m-HfO₂, complex of Hf-site La and a Cu interstitial, total magnetization (μB): 0 for q = +2, 1 for q = +1, metastable minimum for q = +1 by r2SCAN (remark: the host also self-traps holes; such energies were too low in their lab check) → vertical photoionisation energy for hole release from charge state +2 1.61 eV